## BaMg2AgGa in I4mm, Sr substituting for Ba, 1 in 5
PET-OMat-S (machine-learned potential) results
remark: doubtful: it relaxed to a cell whose proportions differ from the given one's by over 8%
substitutional energy: -0.06 eV

## Ca3NTe in R-3m, Se substituting for Te, 1 in 7
vdW-DF-C09 results
remark: doubtful: it includes the strain energy of another functional's geometry
substitutional energy: -0.23 eV

## VPt3 in Pm-3m, Sc substituting for Pt, 1 in 24
PBEsol results
substitutional energy: -1.05 eV

## TaN in P-62m, Ga substituting for Ta (6-fold site), 1 in 18
r²SCAN results
substitutional energy: 4.36 eV

## beta-InSe in P63/mmc, V substituting for Se, 1 in 16
r2SCAN+rVV10 results
substitutional energy: 3.77 eV

## Al2Ta3C in P4132, no. 213, Rh incorporated on the Al sublattice, 1 in 8
PBEsol results
substitutional energy: -1.10 eV

## MoSi2-type AlAu2 in I4/mmm, no. 139, Zn incorporated on the Al sublattice, 1 in 16
PBEsol results
substitutional energy: 0.66 eV

## Cu2BeSiTe4 in I-42m, no. 121, Bi incorporated on the Te sublattice, 1 in 16
PBEsol results
remark: doubtful
substitutional energy: 1.07 eV

## ferroelectric lithium niobate in R3c, no. 161, Te incorporated on the Li sublattice, 1 in 8
TM results
remark: doubtful: it includes the strain energy of another functional's geometry
substitutional energy: 7.87 eV

## Ti3Si5C8 in Pm, no. 6, Ge incorporated on the C sublattice (site 3 of 8), 1 in 16
PET-OMat-S (machine-learned potential) results
substitutional energy: 3.20 eV

## zirconium monotelluride in P-6m2, no. 187, Cd incorporated on the Zr sublattice, 1 in 18
PBEsol results
substitutional energy: 2.88 eV

## cubic Laves phase Co2Ti, Hf incorporated on the Co sublattice, 1 in 16
LDA results
remark: doubtful: it includes the strain energy of another functional's geometry
substitutional energy: 1.10 eV

## orthorhombic AgCNS, W incorporated on the Ag sublattice, 1 in 8
HSE06 results
remark: doubtful: it includes the strain energy of another functional's geometry
substitutional energy: 4.56 eV

## Al3GaIn3P7 in R3m, no. 160, Mg incorporated on the In sublattice (site 1 of 3), 1 in 9
r2SCAN+SOC results
remark: doubtful: it includes the strain energy of another functional's geometry
substitutional energy: 0.20 eV

## SnGeS2Se2 in P21/m, no. 11, Si incorporated on the Sn sublattice, 1 in 4
vdW-DF2 results
remark: doubtful: it includes the strain energy of another functional's geometry
substitutional energy: 0.16 eV

## CoMn3 in P4/mmm, no. 123, Ni incorporated on the Co sublattice, 1 in 8
PBEsol results
remark: doubtful
substitutional energy: 0.27 eV